| formula | space group | case | theory | remark | result |
|---|---|---|---|---|---|
| ZnFeTe<sub>2</sub> | No. 164 | (11-20) slab, film thickness 8.3 Å | PBE | doubtful: it includes the strain energy of another functional's geometry | surface formation energy 0.38 J m⁻² |
| HfVO<sub>4</sub> | No. 26 | - | r2SCAN | - | total magnetic moment per atom 0.17 μ_B/atom |
| WRu | No. 38 | - | r2SCAN | - | volume per atom 14.9 Å³/atom |
| CdCl<sub>2</sub> | No. 166 | freestanding sheet, 3 layers thick | PBE+D3(BJ) | - | electron affinity 4.31 eV |